First-principles data

- copper mercury oxide CuHgO2 in No. 14: DFT-r2SCAN density 9.42 g/cm³, signed distance to the hull of all other phases (positive above) 47 meV atom⁻¹, atomisation energy per atom 3.05 eV atom⁻¹
- titanium niobium arsenide TiNbAs2 in No. 11, (10-1) surface plane: DFT-r2SCAN specific surface energy 1.4 J/m2
- SrV3NSe4 in Pmmn: r2SCAN+rVV10 calculated E_g 0.3 eV
- TiGe2O6 in No. 15: DFT-r2SCAN rigidity modulus 54 GPa, Young's modulus of elasticity 137 GPa
- copper antimonide Cu3Sb2 in No. 129: r2SCAN+rVV10 ΔH_f 0.1 eV atom⁻¹
- beryllium gallium telluride BeGa2Te2 in No. 72: r2SCAN+rVV10 calculated E_g^dir 1.04 eV
- GeBO2 in No. 5: DFT-HSE06 calculated E_g 0.7 eV
- silver germanide Ag3Ge2 in No. 51: DFT-r2SCAN net magnetic moment μ 0.0 μB per atom
- calcium copper oxide Ca7Cu17O24 in No. 25: r2SCAN+U volume per atom 12 Å^3/atom
- D03 Fe3Ga (100) surface: DFT-r2SCAN E_vac − E_F 4.2 eV
- Al2MoTe4 in P-1: r2SCAN+rVV10 volume per atom 30 Å^3/atom
- barium strontium oxide Ba2Sr3O5 in No. 166: DFT-r2SCAN volume per atom 18 Å^3/atom
- Hg3As4O12I2 in No. 2: r2SCAN+rVV10 bulk modulus K 43 GPa
- Mn2PdGa8 in P4/mmm: DFT-r2SCAN bulk modulus K 85 GPa
- HfSi6 in Cmcm: DFT-r2SCAN ΔH_f -0.2 eV atom⁻¹
- Fe8Ti3O16 in I-42d: r2SCAN+U bulk modulus K 137 GPa